Simulation summary

## dried amorphous SiO<sub>2</sub> substrate with exposed, strained silicon sites and 1.4 × 10¹⁴ free OH groups per cm², surface Si atom (bonded to 3 O, and to O of the adsorbate; 1.2 Å below the adsorbate-free surface's top heavy atom) beside reacted Hf(OMe)4 (split into C3H9HfO3 (on O and Si) and CH3O (on Si)), adsorption density 0.69 nm⁻²
r²SCAN+rVV10 results
remark: one small patch, and a learned potential made the glass; the surface is metastable, as it has a lower form; other products may be lower
distance from Si to its nearest bonded O neighbour: 1.58 Å
longest Si–O bond length: 1.64 Å
Si–O bond length to the adsorbate: 1.63 Å

## O_i in a-In-Ga-Zn-O (In:Ga:Zn = 5:1:3), at a site where it rests at charge 0 as a peroxide ion, with O bonded to Ga at 1.92 Å, In at 2.46 Å, In at 2.61 Å, and O bonded to Zn at 2.11 Å, In at 2.15 Å
DD-PBE0 results
remark: a learned potential made the glass; not checked against measurements, and a related check on crystals missed; a single hole may be bound too weakly; one site in one model
E<sub>CBM</sub> - E(-1/0): 0.93 eV
E<sub>CBM</sub> - E(-2/-1): 1.24 eV
E(-1/0) - E<sub>VBM</sub>: 1.87 eV
E(-2/-1) - E<sub>VBM</sub>: 1.56 eV

## Ru(Me-amd)2(CO) adsorbed on Ru(10-11), Me-amd: N,N'-dimethylacetamidinate
r²SCAN+rVV10//rev-vdW-DF2 results
remark: the same calculation in rev-vdW-DF2 missed its lab check
energy of formation from Ru(s), CH<sub>4</sub>(g), NH<sub>3</sub>(g), H<sub>2</sub>O(g) and H<sub>2</sub>(g): 7.09 eV

## bare Rh(111) slab, In atom (in C2H6In; bonded to 2 C, and to 3 Rh of the surface) of the adsorbed product of the step InMe3 → InMe2* + Me*, adsorption density 1.01 nm⁻²
r²SCAN ΔSCF on r²SCAN+rVV10 geometries results
remark: not checked against measurements; the product may have lower forms
core-level In 3d5/2 binding-energy shift (relative to In bonded to 3 C in gaseous InMe3, after adding the adsorbate-free surface's work function): -2.03 eV
initial-state part of the In 3d5/2 shift (relative to In bonded to 3 C in gaseous InMe3, after adding the adsorbate-free surface's work function): 0.92 eV
final-state (screening) part of the In 3d5/2 shift (relative to In bonded to 3 C in gaseous InMe3, after adding the adsorbate-free surface's work function): -2.95 eV